{"formula": "Ti2BC", "sg": "P21/m", "xc": "r2SCAN", "E_form [eV/atom]": -0.94}
{"formula": "Rh6GeSiAs2", "sg": "Amm2", "xc": "PBEsol", "mean atomic volume [Å³ per atom]": 15.8}
{"formula": "FeNd₂NaO₆", "sg": "P2₁/c, #14", "xc": "r2SCAN+U", "mean atomic volume [Å³ per atom]": 12.2}
{"formula": "CsNi12Ge4Te8", "sg": "P-6m2", "xc": "r2SCAN+rVV10", "calculated Eg [eV]": 0.00}
{"formula": "Zr₈Hf₇BiO₃₂", "sg": "P4̄2m, #111", "xc": "HSE06", "calculated Eg [eV]": 1.75}
{"formula": "Sn₆GaCa₇KTe₇O₄₂", "sg": "P1, #1", "xc": "r2SCAN+rVV10", "calculated Eg [eV]": 3.34}
{"formula": "CaHf4O9", "sg": "I-4", "xc": "r2SCAN", "K0 [GPa]": 206}
{"formula": "TaRuBa₂O₆", "sg": "Fm3̄m, #225", "case": "(210) facet", "xc": "r2SCAN", "E_surf [J/m2]": 1.35}
{"formula": "CaLaGaHfO6", "sg": "Pc", "case": "(001) surface", "xc": "r2SCAN", "E_surf [J/m2]": 1.41}
{"formula": "RbNa2Th6Mg8P8N6H", "sg": "I4/mmm", "xc": "r2SCAN+rVV10", "mean atomic volume [Å³ per atom]": 19.7}
{"formula": "NbSiO", "sg": "Cmcm, #63", "xc": "r2SCAN", "density [g/cm3]": 6.00, "cohesive energy [eV/atom]": 5.79, "density of states at the Fermi level [per eV per atom]": 0.324}
{"formula": "Al₅LiAs₄Se₂", "sg": "Pmc2₁, #26", "xc": "r2SCAN+rVV10", "shear modulus [GPa]": 31, "Young's modulus [GPa]": 79}
{"formula": "Hf₆BaN₈", "sg": "P2/m, #10", "xc": "r2SCAN+rVV10", "K0 [GPa]": 170}
{"formula": "Sn₂Ti", "sg": "Fddd, #70", "xc": "r2SCAN", "K0 [GPa]": 72}
{"formula": "Ti₂₁Ge₁₁", "sg": "Amm2, #38", "case": "neutral Ti-site vacancy, Ti-rich chemical potentials", "xc": "r2SCAN", "formation enthalpy [eV]": 1.12}
{"formula": "NiSrBN", "sg": "P4/nmm, #129", "xc": "r2SCAN+rVV10", "shear modulus [GPa]": 64, "Young's modulus [GPa]": 164}
{"formula": "AlHf₂N MAX phase", "xc": "r2SCAN", "mean atomic volume [Å³ per atom]": 15.6}
{"formula": "CuPt₃K₂", "sg": "R3̄m, #166", "xc": "a learned potential, on a structure that the potential relaxed and DFT didn't", "V_MLIP (MLIP-relaxed geometry, not DFT-relaxed) [Å³ per atom]": 18.79, "E_f (MLIP energy and geometry, not DFT-relaxed) [eV/atom]": -0.028, "MLP-predicted formation energy with respect to competing phases for a structure relaxed by the MLP only, without DFT [meV atom⁻¹]": 96}
{"formula": "ScK₃Br₆", "sg": "P2₁/c, #14", "xc": "r2SCAN+rVV10", "shear modulus [GPa]": 7, "Young's modulus [GPa]": 18}
{"formula": "SnIn₇Au₈Se₁₆", "sg": "P4̄, #81", "xc": "HSEsol", "calculated band gap including spin-orbit coupling [eV]": 1.42, "density [g/cm3]": 6.93, "E_hull (compound itself excluded from the hull) [meV atom⁻¹]": 19}
{"formula": "ScGe", "sg": "Pnma, #62", "xc": "r2SCAN", "total magnetic moment per atom [Bohr magnetons per atom]": 0.00}
{"formula": "HgZnSbI", "sg": "Pmma", "xc": "HSE06+D3", "total magnetic moment per atom [Bohr magnetons per atom]": 0.00}
{"formula": "ScSeCl", "sg": "Pmmn", "xc": "r2SCAN+D4", "total magnetic moment per atom [Bohr magnetons per atom]": 0.00}
{"formula": "CuHf₃₂C₂₈S₈", "sg": "P3̄m1, #164", "case": "(0001) facet", "xc": "r2SCAN", "Ead of F using r²SCAN [eV]": 1.04}
{"formula": "delta′-Ti₂N", "case": "(101) facet", "xc": "r2SCAN", "E_surf [J/m2]": 2.62}
{"formula": "LiSbO₂", "sg": "C2/c, #15", "xc": "r2SCAN", "mean atomic volume [Å³ per atom]": 15.9}
{"formula": "ordered Mg₀.₅Cd₀.₅GeN₂", "sg": "Pc, #7", "xc": "HSE06+D3", "total magnetic moment per atom [Bohr magnetons per atom]": 0.00}
{"formula": "Cd₂BiBr₂", "sg": "P2₁/c, #14", "xc": "r2SCAN+D4", "shear modulus [GPa]": 8, "Young's modulus [GPa]": 23}
{"formula": "Cu₂PtSi₃", "sg": "P6₃/mmc, #194", "xc": "r2SCAN", "E_form [eV/atom]": 0.08}
{"formula": "Tc₂VSb", "sg": "Fm3̄m, #225", "xc": "r2SCAN+rVV10", "mean atomic volume [Å³ per atom]": 15.0}
{"formula": "Mg₈V₁₅O₃₂B", "sg": "P1, #1", "xc": "r2SCAN+U", "E_form [eV/atom]": -2.67}
{"formula": "Al₂NiGeO₆", "sg": "R3, #146", "case": "(011̄5) facet", "xc": "r2SCAN+U", "E_surf [J/m2]": 1.70}